DFT results

1. RuAl in Pm-3m, Mn on Al's site: GGA-PBEsol (remark: not checked against measurements) formation energy relative to that of Mn's most stable site (extreme Ru-rich limit, where a native defect costs no energy) 0.00 eV, formation energy relative to that of Mn's most stable site (extreme Al-rich limit, where a native defect costs no energy) 0.70 eV, formation energy relative to that of Mn's most stable site (chemical potentials midway between their two extremes) 0.00 eV